Simulation summary

Calculations on a (110) slab of Zr$_4$RuRh (P4/mmm) (9.3 Å thin film) with DFT-r2SCAN yield a γ$_{surf}$ of 1.77 J/m².